DFT results

* orthorhombic Ba2ZnAs2 (Ibam): HSE06 ΔH_f -1.11 eV per atom
* AgAu (Pmma): r2SCAN V/N 17.4 Å3/atom
* tetragonal CaSnN2 (I-42d), treated as non-magnetic: r2SCAN V/N 15.8 Å3/atom
* Mn2SnSe4 (C2/m): r2SCAN magnetic moment 0.00 μB per atom
* rhombohedral Lu2ThPt2 (R-3): r2SCAN ρ 13.54 g/cm^3, ΔE vs. competing phases 87 meV per atom, cohesive energy (E_coh) 6.26 eV per atom, DOS at the Fermi level 0.95 per eV per atom
* tetragonal PbF4 (I4/mmm): PBE magnetic moment 0.00 μB per atom
* (HCl)(AsCl4)(Cl2)Cl (P-1): r2SCAN+rVV10 ΔH_f -0.54 eV per atom
* orthorhombic Li2LuYO4 (Pmc2_1): HSE06 ΔH_f -3.04 eV per atom
* tetragonal LiRhPdAs (P4/nmm): r2SCAN (remark: the magnetic order is undecided) magnetic moment 0.00 μB per atom
* rhombohedral Rb2Zr(BO3)2 (R-3m): r2SCAN+rVV10 V/N 13.6 Å3/atom
* tetragonal LaCo4 (I4/mmm): r2SCAN magnetic moment 1.33 μB per atom
* monoclinic TlCr2V3S8 (Cm): r2SCAN V/N 18.5 Å3/atom
* orthorhombic RbLiMnO2 (Amm2): PBEsol ΔH_f -1.49 eV per atom
* Fe2O(SO4)F2 (Ima2): PBE V/N 16.1 Å3/atom
* monoclinic CrTiSiO5 (C2): r2SCAN+U current spin polarization along the optimal direction 0.0 %, largest altermagnetic band splitting 0.00 eV, mean altermagnetic spin-splitting energy ⟨ΔE⟩ 0.000 eV
* trigonal Mo2Ru6H3 (P-3m1): PBE B_0 292 GPa
* Cd2F (P-3m1): HSE06 V/N 18.5 Å3/atom
* hexagonal Sc3SbI6 (P-6): HSE06 theoretical E_g^dir 1.13 eV
* tetragonal Fe4Se3Br2 (P4): r2SCAN+rVV10 magnetic moment 0.00 μB per atom
* tetragonal MnScF6 (P4/m): r2SCAN+U largest atomic magnetic moment 3.29 μ_B, magnetisation μ_0M 0.00 T, energy of the lowest non-ferromagnetic order relative to the ferromagnetic state -54 meV per magnetic atom
* MnRhIr (P4mm): r2SCAN largest atomic magnetic moment 3.52 μ_B, magnetisation μ_0M 0.00 T, abs((N_↑ − N_↓)/(N_↑ + N_↓)) at E_F 0.0 %, energy of the lowest non-ferromagnetic order relative to the ferromagnetic state -359 meV per magnetic atom
* cubic ScRuRhSb (F-43m), treated as non-magnetic: r2SCAN V/N 16.3 Å3/atom
* tetragonal Ra4CuO5 (I4/m): r2SCAN+rVV10 magnetic moment 0.00 μB per atom
* monoclinic Rb2LaSbS4 (Cm): r2SCAN ρ 3.88 g/cm^3, ΔE vs. competing phases 56 meV per atom, cohesive energy (E_coh) 3.94 eV per atom